{"formula": "isolated slab with 8 metal-atom layers built from bulk P21/c Hf0.5Zr0.5O2 in the (001) orientation", "case": "Hf and Zr on alternating planes, each surface covered with 2 H2O per 27 Å² cell", "xc": "one-shot HSE06 on r2SCAN+rVV10 orbitals and geometries", "remark": "not checked against measurements; sensitive to the arrangement of H; the k-mesh can miss a band edge", "ionisation energy (face with the higher vacuum level) [eV]": 7.24, "ionisation energy (face with the lower vacuum level) [eV]": 6.94, "electron affinity (face with the higher vacuum level) [eV]": 1.75, "electron affinity (face with the lower vacuum level) [eV]": 1.45, "computed band gap (counting any surface states) [eV]": 5.5}
{"formula": "freestanding HfO2 membrane with (010) faces and 6 cation layers, derived from the polar oIII polymorph (Pca2_1)", "case": "polar axis ∥ c, double-sided NH3 adsorption at 2 per 26 Å² per face", "xc": "r2SCAN+rVV10", "remark": "the same calculation in HSE06 missed its lab check; sensitive to the arrangement of H; the k-mesh can miss a band edge", "ionisation energy (from the bulk band edge, mean of both faces) [eV]": 5.29}
{"formula": "freestanding ZrO2 membrane with (110) faces and 8 cation layers, derived from the tetragonal P42/nmc polymorph", "case": "indices w.r.t. 3.6×3.6×5.2 Å cell, O swapped for 2 F on both sides, 2× per side per 26 Å²", "xc": "r2SCAN+rVV10", "remark": "not checked against measurements; it may have no barrier to the lower form; only metastable; the k-mesh can miss a band edge", "ionisation energy (mean of both faces) [eV]": 7.95, "electron affinity (mean of both faces) [eV]": 3.49, "computed band gap (counting any surface states) [eV]": 4.5}